{"formula": "amorphous InGaZnO4 (cooled at 270 K/ps)", "case": "O atom (bonded to 2 Ga and 1 Zn at 1.81 to 1.94 Å), defect-free, quenched sample 6", "xc": "r2SCAN with semicore states", "remark": "such values missed their lab check; a learned potential made the glass", "¹⁷O NMR quadrupolar coupling parameter C_Q [MHz]": 4.19}